Computed values

With TM, we obtain for Ag2 Fe1 S3 Se1 Sn1 in Pmn2₁ (remark: not the ground state) a largest local spin magnetic moment μ_spin of 3.171 Bohr magnetons.
With r²SCAN+SOC, we obtain for TlIO4 in I41/a a cell volume per atom of 18 Å3/atom.
With HSE06, we obtain for Al-site Ni (5-fold site) in Al3 Cu1 Ga4 La2 in C222 (on 1 of 9 sublattice sites) a DOS near EF (about ±0.4 eV) of 0.238 states/eV per atom.
With r2SCAN, we obtain for Cr substituting for Ru in BaLaNiRuO6 in I-4 (1 in 4) a lattice parameter a of 5.570 Å, a c-axis length of 7.959 Å, an average nearest-neighbor distance at the 6-coordinate dopant site of 1.892 Å and a ΔV_atom/V_atom of -1.176 %.
With PET-OMAD-S (machine-learned potential), we obtain for Ag9 Cu1 (101) in P4/m (10.1 Å thin film) a surface energy per unit area of 1.3 J/m².
Calculations on Ba1 Co1 Ga4 in Pmma with r2SCAN yield a DOS near EF (about ±0.4 eV) of 0.450 states/eV per atom.
Calculations on Ga2 Ir1 La1 Pd1 (100) in P4/nmm (8.5 Å thin film) with MS0 yield an E_vac − EF of 3.8 eV.
Calculations on a neutral Ag-on-La antisite in Ag1 Ca1 La1 Se3 in Cmcm (36-atom host supercell) with HSE06 (remark: doubtful: the cell's symmetry or starting geometry may have kept it from a lower structure) yield a calculated largest energy gap near the Fermi level of 1.305 eV and a calculated energy of the lowest unoccupied state relative to the highest occupied state of 0.571 eV.
With r²SCANh, we obtain for F3 In2 O3 Tl1 W1 in R3 a median ħω of optical transitions of 6.063 eV.
With r²SCAN+SOC, we obtain for Ge1 Si3 W2 in P2₁/m a cell volume per atom of 14 Å3/atom.
Calculations on W3MoS7Se in Pm with r²SCAN+rVV10 yield a lattice parameter a of 5.518 Å, a b-axis lattice constant of 3.187 Å and a c-axis length of 12.58 Å.
Calculations on Ag-site Au in Ag3 Na1 S2 in Fd3̄m (on 1 of 12 sublattice sites) with r2SCAN yield a substitution energy of 0.1 eV.
With r²SCAN+SOC, we obtain for Ca1 La2 Mg5 (100) in I4/mmm (12.4 Å thin film) an E_vac − EF of 3.1 eV.
With PBEsol, we obtain for Sn-site Mn in O8 Si1 Sn6 in F4̄3m (16.7% Mn-doped) a net spin magnetic moment per cell of 5 Bohr magnetons and a largest local spin magnetic moment μ_spin of 3.947 Bohr magnetons.
Calculations on Mg4 Rh1 Sc5 in P4/mmm with AM05 (remark: doubtful) yield a DOS near EF (about ±0.2 eV) of 0.986 states/eV per atom.
With rMS-RPBEl, we obtain for Cd1 Hg1 S4 Zn2 in I4̄ a cell volume per atom of 23 Å3/atom.